Simulation summary

Crystal, Symmetry, Case, Functional, ΔE_sub [eV]
monoclinic indium gallium antimonide (InGaSb2), Cm, "substitutional zinc impurity at the gallium site (6-fold site), 1 out of 8", r²SCAN, 0.08
trigonal Al6P5N, P31m, "substitutional carbon impurity at the phosphorus site (site 1 of 2), 1 out of 15", MACE-MPA-0 (machine-learned potential), 1.43